First-principles data

CoIr gate on a-Al₂O₃ by r²SCAN (remark: a learned potential made the glass; this method failed a lab check: effective work function on HfO₂) → effective work function 4.83 eV
NbRu on amorphous ZrO2 by r²SCAN (remark: a learned potential made the glass; this method failed a lab check: effective work function on HfO₂) → effective work function 4.03 eV
Cu₃Ga gate on a-HfO₂ by r²SCAN (remark: a learned potential made the glass; this method failed a lab check: effective work function on HfO₂) → effective work function 4.01 eV
Sc3Mo on amorphous ZrO2 by r²SCAN (remark: a learned potential made the glass; this method failed a lab check: effective work function on HfO₂) → effective work function 3.62 eV
Zr₃Sc gate on a-SiO₂ by r²SCAN (remark: a learned potential made the glass) → effective work function 3.59 eV, work function of the parted electrode 3.14 eV, unrelaxed work of separation 3.45 J/m²
Al₃Ca gate on a-SiO₂ by r²SCAN (remark: a learned potential made the glass) → effective work function 3.26 eV, work function of the parted electrode 2.73 eV, unrelaxed work of separation 1.47 J/m²
Ca on amorphous SiO2 by r²SCAN (remark: a learned potential made the glass) → effective work function 3.02 eV, work function of the parted electrode 2.77 eV
Be₃Co gate on a-ZrO₂ by r²SCAN (remark: a learned potential made the glass; this method failed a lab check: effective work function on HfO₂) → effective work function 3.73 eV
Sb₃Ti gate on a-Al₂O₃ by r²SCAN (remark: a learned potential made the glass; this method failed a lab check: effective work function on HfO₂) → effective work function 4.56 eV
Au₃Nb gate on a-ZrO₂ by r²SCAN (remark: a learned potential made the glass; this method failed a lab check: effective work function on HfO₂) → effective work function 4.50 eV
LuPt on amorphous HfO2 by r²SCAN (remark: a learned potential made the glass; this method failed a lab check: effective work function on HfO₂) → effective work function 3.54 eV
Al3Ir on amorphous ZrO2 by r²SCAN (remark: a learned potential made the glass; this method failed a lab check: effective work function on HfO₂) → effective work function 3.65 eV
cobalt monoantimonide gate on a-HfO₂ by r²SCAN (remark: a learned potential made the glass; this method failed a lab check: effective work function on HfO₂) → effective work function 4.79 eV
Au3Ca on amorphous ZrO2 by r²SCAN (remark: a learned potential made the glass; this method failed a lab check: effective work function on HfO₂) → effective work function 3.83 eV
aluminum gate on a-ZrO₂ by r²SCAN (remark: a learned potential made the glass; this method failed a lab check: effective work function on HfO₂) → effective work function 3.62 eV
Rh₃Sr gate on a-Al₂O₃ by r²SCAN (remark: a learned potential made the glass; this method failed a lab check: effective work function on HfO₂) → effective work function 3.54 eV
AlCa gate on a-Al₂O₃ by r²SCAN (remark: a learned potential made the glass; this method failed a lab check: effective work function on HfO₂) → effective work function 3.22 eV
La₃Ti gate on a-HfO₂ by r²SCAN (remark: a learned potential made the glass; this method failed a lab check: effective work function on HfO₂) → effective work function 3.30 eV
Fe₃Ru gate on a-Al₂O₃ by r²SCAN (remark: a learned potential made the glass; this method failed a lab check: effective work function on HfO₂) → effective work function 4.61 eV
BaIn gate on a-Al₂O₃ by r²SCAN (remark: a learned potential made the glass; this method failed a lab check: effective work function on HfO₂) → effective work function 3.33 eV
AgCd gate on a-SiO₂ by r²SCAN (remark: a learned potential made the glass) → effective work function 3.86 eV, work function of the parted electrode 3.99 eV, unrelaxed work of separation 0.206 J/m²
In₃Zn gate on a-HfO₂ by r²SCAN (remark: a learned potential made the glass; this method failed a lab check: effective work function on HfO₂) → effective work function 3.91 eV
GaW gate on a-HfSiO₄ by r²SCAN (remark: a learned potential made the glass; this method failed a lab check: effective work function on HfO₂) → effective work function 4.25 eV
Ag₃Pt gate on a-SiO₂ by r²SCAN (remark: a learned potential made the glass) → effective work function 3.99 eV, work function of the parted electrode 4.22 eV, unrelaxed work of separation 0.189 J/m²